Task: estimate the PBEsol result for W at the Zn position in rhombohedral zinc indium gallium oxide (ZnInGaO4) (R3m, No. 160) (modeled as ordered, charge state q = +4) (remark: its small supercell probably lowers the symmetry).
Answer: on-site force constant of W (softest direction) 44.1 eV/Å², on-site force constant of W (intermediate direction) 61.1 eV/Å² and on-site force constant of W (stiffest direction) 61.2 eV/Å²

Q: What does HSE06 ΔSCF on r2SCAN+rVV10 geometries give for an N atom (in C4H13N2Si; bonded to 2 C and Si; accepting an H bond from O) of the adsorbed product of the step O-H* + SiH(NMe2)3 → O-SiH(NMe2)2* + HNMe2 on OH-terminated amorphous SiO2 (4.1 OH nm⁻²) (adsorbed at an areal density of 0.69/nm²) (remark: its lab check passed, but had no case like this; one small patch, and a learned potential made the glass; the surface is metastable, as it has a lower form; the product may have lower forms)?
A: The core-level N 1s binding energy (from the vacuum level of the adsorbate-free surface, calibrated to one measured line) is 404.68 eV.